Computed values

rev-vdW-DF2 predicts that SiCH3 adsorbed on Co/Si-terminated CoSi(100) has a d_min(Si–Co), adsorbate Si to surface Co of 2.22 Å, a minimum Si(ads)-Si(surf) bond distance of 2.37 Å, a length of the C–H bond in the adsorbed state of 1.10 Å and a length of the C–Si bond in the adsorbed state of 1.88 Å.

rev-vdW-DF2 gives SiH2(NEt2)2 adsorbed on bare CoSi2(111), ending in a Si-Co-Si trilayer (molecular adsorption, coverage 0.91 nm⁻²) (remark: partly dissociated, with a bond stretched by over 18%; at best metastable, as a reacted form is lower in r2SCAN+rVV10) a d_min(Si_ads-Co_surf) of 2.34 Å.

rev-vdW-DF2 predicts that the SiH2CH3/Co(0001) adsorption system has a d_min(Si–Co), adsorbate Si to surface Co of 2.23 Å, a d_min(H–Co), adsorbate H to surface Co of 1.56 Å, a length of the C–H bond in the adsorbed state of 1.10 Å, a length of the C–Si bond in the adsorbed state of 1.87 Å and a maximum Si-H bond length within the adsorbate of 1.81 Å.